Calculations on a neutral S vacancy defect in ScAlCS in Pmm2 (32-atom supercell, referenced to the pure elements) with GGA-PBE yield an E_form of 3.99 eV.

Calculations on a (001) slab of TiSi2 (ca. 9 Å thick) with DFT-LDA yield a density of states within about 0.2 eV of the Fermi energy of 0.777 states/eV per atom.

With GGA-PBEsol, we obtain for a (10-10)-oriented wurtzite CdTe surface in P6_3mc (7.9 Å thick film) an electron affinity χ of 3.92 eV. As measured, CdTe (zinc blende, F-43m) has an electron affinity of 4.3 eV.

With HSE06@PBE, we obtain for a sheet of BN in Fmm2 (3 layers) a calculated band gap of 5.12 eV. In the lab, BN (hexagonal, P63/mmc) shows a band gap of 5.9 eV (monolayer, 298 K, approximate value).